First-principles data

When a Ru-for-Ga substitution in zinc blende GaP (charge -1, spin 1, about C3v symmetry, nucleus: Ru with 4 P at 2.27 to 2.32 Å, part of the defect and with the most spin) is calculated with DD-PBE0 on HSE06 geometries (remark: not checked against measurements; the ground state is unsure), the quadrupole coupling eQVzz/h of ¹⁰¹Ru is 179 MHz.